Simulation summary

## interfacial Re in the Cu(111)/Ta-TaN(0001) coincidence interface (Ta-terminated TaN, WC structure type), 1 solute per 0.66 nm², 4:3 surface unit cell match, twist angle 30°, TaN strain -0.6% and -0.6%
DFT (r2SCAN) results
remark: not checked against measurements; an idealized interface, with no sites tried inside the TaN; the host has moments that may be an artifact; the conductor would break within itself first
free-surface segregation energy of a solute from a substitutional site in bulk Cu to the TaN fracture surface (negative if bound): -1.05 eV

## amorphous HfO2 surface with F at an areal density of 6.7 atoms/nm², surface O atom (bonded to H and 3 Hf; 3.4 Å below the adsorbate-free surface's top heavy atom) beside reacted HF (split into F (on Hf) and H (on O)), θ = 0.84 nm⁻²
r²SCAN+rVV10 results
remark: one small patch, and a learned potential made the glass; the surface is metastable, as it has a lower form; other products may be lower
d(O–H): 0.97 Å
min. O-Hf bond distance: 2.21 Å
longest O-Hf bond distance: 2.43 Å

## amorphous In-Ga oxide (In:Ga = 2:1), Ga atom (bonded to 4 O; 3.43 Å from the defect) at interstitial H (charge -1; as H on metal; nearest metals Ga at 1.6 Å, In at 2.1 Å, Ga at 3.0 Å, Ga at 3.1 Å and Ga at 3.4 Å)
HSE06 on r²SCAN geometries results
remark: such values missed their lab check; a learned potential made the glass; usually not the lowest form at this charge
gallium-71 quadrupolar coupling C_Q: 24.5 MHz

## Σ3 (111)[1-10] symmetric tilt grain boundary of CsCl-structured NiAl with substitutional W on Al sites, solute concentration per unit boundary area: 7.04 nm⁻²
r²SCAN + Landauer transport results
remark: this method missed its lab check on pure metals' clean boundaries; may not be converged
solute contribution to the specific grain boundary resistance: 0.788 fΩ m²
specific resistance: 1.49 fΩ m²
mean electron reflection probability: 61.6 %
Landauer conductance per unit area: 0.4143 ×10¹⁵ S/m²

## indium zinc oxide (amorphous, 2 In per 1 Zn), Zn atom (bonded to 4 O; 2.79 Å from the defect) at interstitial H (charge -1; as H on metal; nearest metals In at 1.9 Å, In at 2.0 Å, Zn at 2.5 Å, Zn at 2.8 Å and In at 3.0 Å)
DFT (r2SCAN) results
remark: such values missed their lab check; a learned potential made the glass; usually not the lowest form at this charge
zinc-67 quadrupolar coupling C_Q: -21.4 MHz
quadrupolar asymmetry: 0.45

## amorphous Hf0.5Zr0.5O2/amorphous SiO2 heterostructure, O atom (bonded to 1 H at 0.97 Å, 1 Si at 1.70 Å and 1 Hf at 2.21 Å; bonded to the added H; 0.9 Å into the amorphous SiO2 from the interface) at interstitial H (charge +1; 1.7 Å into the amorphous SiO2 from the interface) in a stack
r²SCAN ΔSCF on HSE06 geometries results
remark: atoms' shifts narrowly missed their lab check; one small model of the interface; includes this model's interface dipole
EB − ⟨EB⟩ for O 1s (average taken inside the amorphous Hf0.5Zr0.5O2 without the defect): 3.65 eV

## O interstitial in amorphous Ga-Zn-O (Ga:Zn = 1:2), site whose charge-0 minimum is a peroxide ion, with neighbours Zn (1.96 Å), Ga (1.98 Å) for one O and Ga (1.89 Å), Zn (2.08 Å) for its partner O
HISS results
remark: a learned potential made the glass; not checked against measurements, and a related check on crystals missed; a single hole may be bound too weakly; one site in one model
E_CBM - E(0/-): 1.79 eV
E_CBM - E(-/2-): 2.43 eV
E(0/-) - E_VBM: 1.87 eV
E(-/2-) - E_VBM: 1.23 eV

## SiH2I2* dissociation to SiHI2* + H* on the (10-12) face of Si-terminated NbSi2 carrying 7.8 CH3 per nm², cell cross-section 1.53 nm^2
RPBE//rev-vdW-DF2 results
remark: the surface itself rearranges; the layer rearranges into a higher form than its reference, and a lower one may exist; an adsorbate has partly split; may include a further rebuilding of the surface
reverse reaction barrier with respect to separately adsorbed products: 1.54 eV

## a-In–Ga–Zn–O with cation ratio In:Ga:Zn = 1:1:2, Zn atom (bonded to 4 O; 3.75 Å from the defect) at an O vacancy with one H 3.4 Å away (charge -1; as H on metal; the missing O was bonded to 1 Ga and 3 Zn; the metals nearest to the vacant site are Zn at 1.5 Å, Ga at 1.6 Å, Zn at 2.8 Å, Zn at 3.3 Å and Zn at 3.4 Å)
DFT (r2SCAN) results
remark: such values missed their lab check; a learned potential made the glass; metals trap two of the electrons, and in HSE06 such forms are almost never as stable as charge +1
zinc-67 quadrupolar coupling C_Q: 20.4 MHz
quadrupolar asymmetry: 0.28

## antipolar o-Hf0.5Zr0.5O2 (Pbca) with 6.25% Sr cation substitution compensated by 3.12% vacancies on the O sublattice, film constrained in plane to the (001) net of the polar phase, biaxially strained by +2%, own lowest-energy orientation, alloy modeled by one Hf15Zr15Sr2O62 SQS
r²SCAN+rVV10 results
average effective coordination number of Sr: 6.0
average bond distance of Sr to its bonded neighbors: 2.477 Å
average effective coordination number of Hf: 6.6
average bond distance of Hf to its bonded neighbors: 2.133 Å
average effective coordination number of Zr: 6.5
average bond distance of Zr to its bonded neighbors: 2.152 Å

## rutile tin(IV) oxide [P42/mnm], cadmium substituting for tin (Cd_{Sn}), charge 0, spin 1, about D2h symmetry, nucleus: Sn with 6 O at 2.06 to 2.07 Å, 4.21 Å from the atom with the most spin, mean of 8 alike
hybrid DFT (HSE06) results
Voronoi atomic spin population ρ: 0.000 electrons

## α-Al2O3 [R-3c], Cl on O's site next to F on O's site, charge -1, spin 1/2, about C1 symmetry, nucleus: Al with 5 O at 1.83 to 2.23 Å, 2.44 Å from the atom with the most spin
hybrid DFT (HSE06) results
remark: this charge is never the stable one; the isotropic part lacks core polarization
²⁷Al Fermi contact coupling A_iso: 798 MHz
b(²⁷Al) = (A∥ − A_iso)/2: 27.7 MHz

## the gas-phase ligand exchange WBr5 + SiH2I2 → WBr4I + SiH2BrI
transition-state theory with Eckart tunneling on ωB97M-V//ωB97X-D3(BJ) results
remark: not checked against measurements; strong spin-orbit coupling is left out
log₁₀ of the second-order rate constant (cm³ molecule⁻¹ s⁻¹) in the infinite-pressure limit at 100 °C: -25.0
log₁₀ of the second-order rate constant (cm³ molecule⁻¹ s⁻¹) in the infinite-pressure limit at 200 °C: -23.2
log₁₀ of the second-order rate constant (cm³ molecule⁻¹ s⁻¹) in the infinite-pressure limit at 300 °C: -22.0
log₁₀ of the second-order rate constant (cm³ molecule⁻¹ s⁻¹) in the infinite-pressure limit at 400 °C: -21.1

## Mo(CH3)Cl4* + H* → MoCl4* + CH4* step on the (111) surface of Mo
r²SCAN+rVV10//rev-vdW-DF2 results
remark: the same calculation in rev-vdW-DF2 missed its lab check; the path may rise further; a lower minimum lies just before the saddle; only an estimate, as no saddle converged; further bonds break past the saddle; the top lies below the separated reactants or products
activation energy relative to the separately adsorbed reactants: 0.21 eV

## CuAu-type In0.5Ga0.5As, ruthenium substituting for gallium (Ru_{Ga}), net spin moment: 0 μB for charge +1, 1 μB for charge 0
HISS results
remark: such values missed their lab check
emission linewidth at 0 K for electron capture by the +1 charge state: 0.13 eV
0 K emission peak width (FWHM) for capture of a VBM hole by the 0 charge state: 0.14 eV

## unsupported 6-cation-layer slab model of the rutile (P42/mnm) SnO2 (110) surface, 2×1 lateral cell (43 Å²), no adsorbates, 1 substitutional Ti at Sn sites, dopants in the subsurface cation layer
r²SCAN+rVV10 results
remark: this method missed its lab check
dopant segregation energy from the center of the film (negative when segregation is favored): -0.085 eV per Ti

## Na interstitial in a-Ru50Ti50, seeded in the largest open-volume sites and relaxed, site-averaged
DFT (r2SCAN) results
remark: a learned potential made the glass
QB(Na) at the TS of the lowest-Ea hop: 0.70 e
Bader volume of Na at the saddle point of the lowest-barrier hop: 7.2 Å³
μ(Na) at the saddle point, lowest-barrier hop: 0 μB
closest-atom distance from Na at the transition state of the lowest-barrier diffusion hop: 2.51 Å

## migration of C atoms along the symmetric Σ7 [-111] tilt grain boundary on the (321) plane in fcc Cu
RPBE results
remark: the same calculation in r2SCAN missed its lab check
segregation energy relative to the most stable site in bulk Cu (negative = favourable): -0.46 eV

## reaction [Cd(SO4)(H2O)5](aq) ⇌ [Cd(SO4)(OH)(H2O)3]⁻(aq) + H2O + H⁺(aq), ligand, in any protonation state: sulfate
ωB97M-V/SMD//B3LYP-D4 with 12 explicit outer waters results
remark: this method missed its lab check; the method's mean absolute error on like measurements is 1.6 log units
−log₁₀ Ka (T = 25 °C): 12.3
ΔrG⦵(25 °C): 70.1 kJ/mol

## bare monoclinic ZrO2(-111), reaction SiH3(NiPr2) → SiH3* + NiPr2* (dissociative adsorption), slab area 1.33 nm² per cell
r²SCAN+rVV10 results
remark: this method missed its lab check on barriers; a barrierless path may exist
E(TS) − E(adsorbed reactants): 0.54 eV
transition-state energy relative to the separated reactants: -0.80 eV
ΔE‡_rev: 0.67 eV
effective activation barrier E_eff (maximum height of any state above any preceding state): 0.54 eV

## Ru2Al3 [I4/mmm], La migration by the vacancy mechanism, on Al's site, paired with a vacancy of Al
RPBE on r²SCAN geometries results
remark: not checked against measurements
binding energy of the solute–vacancy pair (positive values mean binding): 1.43 eV

## Cl on O's site in amorphous InGaZnO4 (cooled at 270 K/ps), mean over sites
HISS results
remark: a learned potential made the glass; not checked against measurements
Fermi level, counted upwards from the conduction band minimum, at which the ion takes two electrons and parts into a neutral O vacancy and a distant ion (charge +1): 0.11 eV

## gaseous SnCl2(NMe2), name: dichloro(dimethylamido)tin
ωB97M-V//ωB97X-D3(BJ) results
remark: not checked against measurements; the ion is at best metastable
adiabatic ionization energy (AIE): 7.99 eV

## amorphous In-Ga-Zn oxide (In:Ga:Zn = 1:3:6), 16 O atoms (those within 4 Å of the defect) at an O vacancy with one H 2.9 Å away (charge -1; as H on metal; the missing O was bonded to 1 Ga and 3 Zn; the metals nearest to the vacant site are Zn at 1.7 Å, Ga at 1.7 Å, Zn at 1.7 Å, Zn at 2.6 Å and Zn at 2.9 Å)
DFT (r2SCAN) results
remark: not checked against measurements; a learned potential made the glass; metals trap two of the electrons, and in HSE06 such forms are almost never as stable as charge +1; without the cell's charged background, about 0.2 eV higher per unit of positive charge
mean O 1s binding energy shift in the initial-state approximation, relative to the same atoms without the defect: -0.15 eV

## Re [P63/mmc], Y migration by the vacancy mechanism, on Re's site, paired with a vacancy of Re
PBEsol on r²SCAN geometries results
remark: not checked against measurements
energy barrier for migration parallel to [001]: 2.14 eV
upper bound on the barrier to 3D long-range migration, Em: 2.17 eV
peak energy of the highest impurity–vacancy exchange step, measured from the most strongly bound impurity–vacancy pair: 2.14 eV

## Cl-terminated Si(111) with one Cl per top-layer Si atom, etch step (*Si)3SiCl + F(g) → Si-F-Si, with the radical bridging the two atoms whose bond has parted (F• breaking the Si-Si back bond), 1.15 nm^2 surface supercell
HSE06-D3(BJ)//r²SCAN+rVV10 results
remark: not checked against measurements; the gas has taken charge in one state, which semilocal DFT tends to put too low
adsorption energy of the reactant in the initial state, negative when bound: -0.26 eV

## elementary step SiH3CH3* → CH3* + SiH3* on the Si-terminated tetragonal MoSi2(112) slab bearing 1.8 C6H6 species per nm², cell cross-section 1.65 nm^2
harmonic transition-state theory on r²SCAN+rVV10//rev-vdW-DF2 results
remark: the same calculation in rev-vdW-DF2 missed its lab check on clean surfaces' barriers
lg(k_fwd/s⁻¹) at 200 °C: -6.6
lg(k_fwd/s⁻¹) at 300 °C: -3.6
lg(k_fwd/s⁻¹) at 400 °C: -1.4
log10 of the reactive sticking probability at 300 °C, assuming no blocking by the layer: -15.1

## indium zinc oxide (amorphous, 1 In per 1 Zn), O atom (bonded to 1 In and 2 Zn; 2.53 Å from the defect) at an O vacancy with one H 2.0 Å away (charge -1; as H on metal; the missing O was bonded to 1 In and 3 Zn; the metals nearest to the vacant site are In at 1.6 Å, Zn at 1.9 Å, Zn at 2.1 Å, Zn at 2.6 Å and Zn at 3.3 Å)
LAK on r²SCAN geometries results
remark: such values missed their lab check; a learned potential made the glass; it may ionize in a larger cell; metals trap two of the electrons, and in HSE06 such forms are almost never as stable as charge +1; the sign means little, as η is near 1
nuclear quadrupole coupling constant C_Q of ¹⁷O: 4.33 MHz

## zirconium(III) nitride (ZrN) [Fm-3m], Co on Zr's site at the coherent twin boundary through the cations on (111)
DFT (r2SCAN) results
remark: not checked against measurements; the reference site may not be converged
segregation energy at the site closest to the fault plane (negative = bound): 0.828 eV
minimum segregation energy among sites near the fault, negative if attractive: 0.070 eV
Δγ per 1% of sites (dilute random solution estimate): 14.6 mJ/m²

## 4H-SiC [P63mc], Fe on Si's site, on the hexagonal site of Si, net spin 4 μB at charge 0 and 5 μB at charge -1
DD-r²SCAN results
remark: such values missed their lab check
emission linewidth at 0 K for electron capture by the 0 charge state: 0.37 eV
0 K emission peak width (FWHM) for capture of a VBM hole by the -1 charge state: 0.35 eV

## beta-gallium sesquioxide, chlorine-carbon pair (Cl_{O}–C_{O}), charge 0, spin 1/2, on the O site with 3 Ga at a mean 1.91 Å and the O site with 4 Ga at a mean 2.01 Å, about Cs symmetry, nucleus: Ga with 3 O at 1.84 to 1.88 Å and 1 C at 1.91 Å, 1.91 Å from the atom with the most spin
r²SCAN on HSE06 geometries results
remark: this charge is never the stable one; the isotropic part lacks core polarization; in a test radical the isotropic part was over 25% off the all-electron value
gallium-69 contact hyperfine constant: -133 MHz
⁶⁹Ga anisotropic hyperfine parameter b (A∥ = a + 2b): 6.54 MHz

## the gas-phase protolysis TaF5 + CH3C(O)OH → Ta(CH3C(O)O)F4 + HF
transition-state theory with Eckart tunneling on PW6B95-D3(BJ)//ωB97X-D3(BJ) results
remark: the same calculation in ωB97M-V missed its lab check on rates; overstated, as the saddle lies below the reactants
log₁₀ of the second-order rate constant (cm³ molecule⁻¹ s⁻¹) in the infinite-pressure limit at 100 °C: -13.1
log₁₀ of the second-order rate constant (cm³ molecule⁻¹ s⁻¹) in the infinite-pressure limit at 200 °C: -13.5
log₁₀ of the second-order rate constant (cm³ molecule⁻¹ s⁻¹) in the infinite-pressure limit at 300 °C: -13.7
log₁₀ of the second-order rate constant (cm³ molecule⁻¹ s⁻¹) in the infinite-pressure limit at 400 °C: -13.8